DFT results

- Rb2Cu2ZnSeS2 (Pnma): r2SCAN+rVV10 calculated density 3.77 g/cc, energy relative to competing phases 106 meV per atom, atomisation energy per atom 3.34 eV/atom
- Cu2MgSiS4 (I-42m): r2SCAN+rVV10 calculated density 3.47 g/cc, energy relative to competing phases 9 meV per atom, atomisation energy per atom 4.25 eV/atom; vs lab value: Cu2MgSiS4 (phase not stated): density = 3.392 g/cm³ (X-ray density, orthorhombic)
- monoclinic GaIr2 (P2/m), spin-restricted: r2SCAN meta-GGA calculated density 17.84 g/cc, atomisation energy per atom 5.95 eV/atom, total DOS at the Fermi energy 0.51 per eV per atom
- L12 Co3Ti: DFT (PBEsol) calculated density 8.50 g/cc, energy relative to competing phases -24 meV per atom, total DOS at the Fermi energy 1.28 per eV per atom
- beta-MoMgO4 (C2/m): r2SCAN+U calculated density 3.81 g/cc, energy relative to competing phases -45 meV per atom
- α-Sn (Fd-3m): r2SCAN+rVV10 calculated density 5.66 g/cc, atomisation energy per atom 3.47 eV/atom, total DOS at the Fermi energy 0.013 per eV per atom; vs lab value: density = 5.75 g/cm³ (grey tin, 293 K), cohesive energy = 3.14 eV per atom (diamond structure)
- tetragonal Zn5Ba4As4O3 (I-4m2): r2SCAN+rVV10 calculated density 6.11 g/cc, energy relative to competing phases 30 meV per atom, atomisation energy per atom 3.83 eV/atom
- rhombohedral Pb2Zr3C2 (R-3m): r2SCAN meta-GGA calculated density 8.89 g/cc, atomisation energy per atom 6.11 eV/atom, total DOS at the Fermi energy 0.30 per eV per atom
- NaSb2Te4 (R-3m): r2SCAN+rVV10 calculated density 5.82 g/cc, energy relative to competing phases 33 meV per atom, atomisation energy per atom 2.71 eV/atom, total DOS at the Fermi energy 0.38 per eV per atom
- trigonal BiLiSeI2 (P3m1): r2SCAN+D4 calculated density 5.37 g/cc
- orthorhombic RhScO3 (Ibca): r2SCAN meta-GGA calculated density 5.71 g/cc, atomisation energy per atom 5.83 eV/atom
- orthorhombic PdNb (Pnma): DFT-LDA calculated density 10.64 g/cc, energy relative to competing phases 165 meV per atom, total DOS at the Fermi energy 1.19 per eV per atom
- rhombohedral Hf8N8Te9 (R-3m): r2SCAN meta-GGA calculated density 8.71 g/cc, energy relative to competing phases 82 meV per atom, atomisation energy per atom 5.62 eV/atom, total DOS at the Fermi energy 0.22 per eV per atom
- monoclinic Sn2B2O7 (C2/m): r2SCAN meta-GGA calculated density 5.71 g/cc, energy relative to competing phases 100 meV per atom, atomisation energy per atom 5.60 eV/atom
- monoclinic PdTa6Te (P21/m): r2SCAN meta-GGA calculated density 14.45 g/cc, atomisation energy per atom 6.88 eV/atom, total DOS at the Fermi energy 0.553 per eV per atom
- rhombohedral Rh2CuKSe4 (R3m): r2SCAN+rVV10 calculated density 6.32 g/cc, energy relative to competing phases 85 meV per atom, atomisation energy per atom 4.00 eV/atom